Computed values

| compound | space group | system | functional | remark | E$_{surf}$ [J/m2] |
|---|---|---|---|---|---|
| orthorhombic Ga$_2$AlSb$_3$(100) surface | Imm2, #44 | film thickness 6.5 Å | TPSS | doubtful: it includes the strain energy of another functional's geometry | 0.51 |